First-principles data

C₂₀H₂₀CoN₂O₈ (P1̄) was studied in r²SCAN+rVV10, where its C11 equals 29.9 GPa, its C12 equals 13.4 GPa, its C13 equals 17.8 GPa, its C22 equals 26.3 GPa, its C23 equals 25.8 GPa and its C33 equals 83.6 GPa.